compound; space group; case; theory; remark; result
alpha-alumina; R3̄c; vanadium on the Al site, charge 0, spin 1, about C3 symmetry, nucleus: Al with 6 O at 1.84 to 1.98 Å, 3.24 Å from the atom with the most spin, mean of 3 alike; DD-PBE0 on HSE06 geometries; -; "quadrupole coupling eQVzz/h of ²⁷Al 2.39 MHz; net spin on the atom (in its Voronoi cell) 0.002 electrons"
cubic dysprosium oxide (Dy₂O₃); Ia3̄; Ni on the Dy site, substitutional site 8a, coordination number 6 with O ligands, mean bond length at the site 2.28 Å; hybrid DFT (HSE06); -; "distance from the Ni atom to its nearest neighbour, O (charge +1) 1.96 Å; displacement of the Ni atom from the lattice site (charge +1) 0.00 Å; distance from the Ni atom to its nearest neighbour, O (charge 0) 1.98 Å; displacement of the Ni atom from the lattice site (charge 0) 0.01 Å; distance from the Ni atom to its nearest neighbour, O (charge -1) 2.18 Å; displacement of the Ni atom from the lattice site (charge -1) 0.02 Å"
zinc-blende GaAs; F-43m; interstitial Ta, net spin 3 μB at charge +2 and 2 μB at charge +1; hybrid DFT (HSE06); such energies were too low in their lab check; "vertical emission energy if radiative (electron capture at charge +2) 0.27 eV; vertical photoionization energy (electron release from charge +1) 0.66 eV; vertical emission energy if radiative (hole capture at charge +1) 0.68 eV; vertical photoionization energy (hole release from charge +2) 1.07 eV"
HfSSe on GaSe with the Se plane at the interface (Se-Hf-S upward), AbbA AcB stacking; -; atomic planes listed from the bottom, A/B/C for anions, layers strained to share one in-plane unit cell; rev-vdW-DF2; "not checked against measurements; sensitive to the choice of valence shells"; "energy relative to AbbA BaC stacking 60.33 meV per unit cell; interlayer spacing between the facing atomic planes 3.744 Å"
beta-gallium oxide; -; Na on the Ga site, Ga site, CN = 6 (O), d_avg = 2.00 Å, M = 1 μB (q = -1), 0 μB (q = -2); DFT (r2SCAN); this method missed its lab check; "transition level above valence band (-1/-2) 0.71 eV; transition level below conduction band (-1/-2) 2.31 eV"
wurtzite gallium nitride; P6₃mc; Fe on the Ga site adjacent to S on the N site, charge +1, spin 5/2, about C3v symmetry, nucleus: Fe with 3 N at 1.93 Å and 1 S at 2.29 Å, part of the defect and with the most spin; r2SCAN on HSE06 geometries; "transition-metal guests' couplings missed their lab check; the orbital term is left out, and may be large"; "isotropic ⁵⁷Fe hyperfine coupling a -3.74 MHz; axial ⁵⁷Fe hyperfine coupling b (A∥ = a + 2b) -0.22 MHz"
amorphous oxide with a metal composition of In:Ga:Zn = 4:1:1; -; "In atom (neighbours O at 2.07, 2.15, 2.18 and 2.19 Å; H at 1.82 Å; nearest metal Zn at 2.88 Å; 1.82 Å from the defect) at an O vacancy holding one H (charge -1; as H on metal; the missing O was bonded to 3 In; nearest metals In at 1.4 Å, In at 2.2 Å, In at 2.6 Å, In at 3.6 Å and Ga at 3.8 Å)"; LAK on r2SCAN geometries; "such values missed their lab check, which had only other elements; a learned potential made the glass; metals trap two of the electrons, and in HSE06 such forms are almost never as stable as charge +1; includes a lasting rearrangement of the glass"; "quadrupole coupling C_Q of ¹¹⁵In 343 MHz; field-gradient asymmetry η 0.27"
monoclinic HfO₂(1̄11) bearing 2.3 terminal OH and 2.3 bridging OH per nm² (hydroxylated); -; reaction O-H* + SiH3Cl → O-SiH3* + HCl (first ligand exchange), A_cell = 1.31 nm²; RPBE//r2SCAN+rVV10; "r2SCAN+rVV10 missed its lab check on barriers; a higher saddle may lie on the way; a lower path may exist; other bonds change too"; "activation barrier (largest rise from a minimum to a saddle) 1.03 eV; transition-state energy (relative to the separated reactants) 0.72 eV; reverse barrier (from an intermediate) 1.46 eV; overall barrier (largest rise from any state to a later one, desorption included) 1.03 eV"
iPrOH adsorbed on bare Si0.5Ge0.5(100), with buckled dimers (p(2×2)); -; intact molecule, surface coverage 0.82 nm^-2; RPBE-D3//r2SCAN+rVV10; "the same calculation in r2SCAN+rVV10 missed its lab check; one random arrangement of the alloy"; adsorption energy (negative if bound) -0.93 eV
Si(100)-(2×1) surface with all dimers doubly occupied by Cl (one per dimer atom); -; recoil ejection of SiCl from the surface, 0 K, 1.18 nm² cell, one trajectory: SiCl kicked as a whole with 9.442 eV, 25° from the outward normal at random open azimuth, Si 1.94 Å below the topmost atom, 3 Si-Si bonds to the surface; r2SCAN molecular dynamics; -; "rise of the SiCl (at 145.93 fs) 3.55 Å; rise of the SiCl (at 179.79 fs) 4.03 Å; rise of the SiCl (at 214.77 fs) 4.51 Å; rise of the SiCl (at 253.08 fs) 5.03 Å; rise of the SiCl (at 292.35 fs) 5.54 Å"
4H-SiC; P63mc; B on C's site next to Be on Si's site, 4H polytype, charge 0, spin 1/2, on the hexagonal site of Si and the quasi-cubic site of C, about Cs symmetry, nucleus: Si with 3 C at 1.87 to 1.90 Å and 1 B at 1.96 Å, 1.96 Å from the atom with the most spin, mean of 2 alike; DD-PBE0 on HSE06 geometries; "this charge is never the stable one; probably depends on the cell's size; the isotropic part lacks core polarization"; "isotropic ²⁹Si hyperfine coupling a 1.25 MHz; axial ²⁹Si hyperfine coupling b (A∥ = a + 2b) -6.47 MHz"
O_ad on the (0001) face of Ru; -; most favorable site of the most weakly adsorbed atom at a surface coverage of 15.7 O atoms per nm² (9 per supercell), the rest left on the surface; rev-vdW-DF2; -; "height of O above the clean surface's top atoms 1.33 Å; distance from O to the nearest Ru 1.98 Å; distance from O to the nearest other O of the layer 2.71 Å; Bader charge of O -0.71 e"
a free-standing (101) film of 8 cation layers cut from polar orthorhombic (Pca21) Hf0.5Zr0.5O2; -; polar axis c, Hf and Zr in alternate planes, with 3 H2O taken up on each face per 37 Å² cell; r2SCAN+rVV10; "not checked against measurements; it may have no barrier to the lower form; only metastable"; "change from the bulk in the spacing between cation layers 1 and 2 (counted from the polarization's positive face) -9.5 %; change from the bulk in the spacing between cation layers 2 and 3 (counted from the polarization's positive face) 2.4 %; change from the bulk in the spacing between cation layers 3 and 4 (counted from the polarization's positive face) 0.8 %; change from the bulk in the spacing between cation layers 4 and 5 (counted from the polarization's positive face) 0.6 %; change from the bulk in the spacing between cation layers 5 and 6 (counted from the polarization's positive face) 1.3 %; change from the bulk in the spacing between cation layers 6 and 7 (counted from the polarization's positive face) 0.6 %"
zincite (zinc oxide); -; N on the O site adjacent to Sn on the Zn site, q = +1, point group Cs; PBEsol at r2SCAN's lattice; -; mean distance from N to 3 Zn neighbours (for the defect's N) 1.958 Å
rutile tin dioxide; P4₂/mnm; Ru on the Sn site, net magnetization 3 μB (q = +1), 2 μB (q = 0); HISS; such values missed their lab check; "emission width at 0 K (electron capture at charge +1) 0.50 eV; emission width at 0 K (hole capture at charge 0) 0.48 eV"
V_Ga near the Al₂O₃/In₀.₅Ga₀.₅As(110) interface; -; d = 9.1 Å from interface 2 into In₀.₅Ga₀.₅As, bottom (110) face of In₀.₅Ga₀.₅As facing Al₂O₃, 4-fold As coordination; HISS; "one site in one model; one charge is only metastable; the defect moves or rebonds away from this site; the same calculation in HSE06 missed its lab check"; "transition level above valence band of In0.5Ga0.5As (+3/+1) -0.05 eV; transition level above valence band of In0.5Ga0.5As (+2/+1) -0.37 eV; transition level above valence band of In0.5Ga0.5As (+1/0) 1.03 eV"